Simulation summary

crystal & symmetry & case & functional & result \\
\hline
(110)-oriented chalcopyrite copper aluminum sulfide surface & - & - & r2SCAN meta-GGA & E_vac − E_VBM 5.7 eV \\
orthorhombic yttrium trifluoride & Pnma & - & HSE06 hybrid DFT & computed E_gap 10.3 eV \\
Ca4RhIn & F-43m & - & r2SCAN meta-GGA & bulk modulus B 36 GPa \\
Cu3TaTe3S & R3m & (10-11) surface & r2SCAN+rVV10 & specific surface energy 0.6 J m⁻² \\
orthorhombic La₂Te & Pnma & wavelength: 633, thickness: 10 & DFT (PBEsol) & smallest eigenvalue of the plasma frequency tensor 0.98 eV; ω_p,mid/ω_p,max (principal values) 0.74; reflectance R at λ = 633 nm 60 %; Q_LSP (−ε′/ε″) at 633 nm 0.75; L* 73; CIE a* 10 \\
monoclinic La₃Os₂O₁₀ & C2/m & double counting: following, bands: pbesol, kelvin: 600 & PBEsol+DMFT at 600 K, paramagnetic, with an assumed rate for phonons & paramagnetic ρ_DMFT(600 K) 1277 uOhm cm; paramagnetic DMFT Seebeck coefficient at 600 K -42.6 μV K⁻¹ \\
triclinic Sc₄Hf₃O₁₂ & P1̄ & - & r2SCAN meta-GGA & formation energy per atom -3.8 eV/atom \\
tetragonal AgGa₂AsTe₂ & I4̄m2 & - & r2SCAN+rVV10 & shear modulus 22 GPa; Young modulus 58 GPa \\
Fe3Ga2(PO4)4 & P-1 & - & r2SCAN+U & bulk modulus B 84 GPa \\
(101)-oriented monoclinic FeCr₂Se₄ surface & C2/m & - & r2SCAN meta-GGA & specific surface energy 0.6 J m⁻² \\
monoclinic Ti₈C₂N₃ & C2/m & - & anisotropic Eliashberg theory in r2SCAN & T_c (anisotropic Eliashberg, r2SCAN) 0.3 K \\
Sc4Sb3S & Cmmm & - & Eliashberg theory (on r2SCAN's linear response, with PBEsol's spin-orbit correction) & linear specific heat coefficient γ_el (r2SCAN, incl. any SOC correction) 7.05 mJ/(mol K²); anisotropic Eliashberg T_c (r2SCAN, with any spin-orbit correction) 0.0 K; electron-phonon coupling constant λ 0.23; T_c (iso. Eliashberg, r2SCAN, incl. any SOC correction) 0.0 K; electron–phonon coupling constant times mean square phonon energy (r2SCAN, including any spin–orbit correction) 106 meV²; ω_log (r2SCAN, with any SOC correction) 18.7 meV \\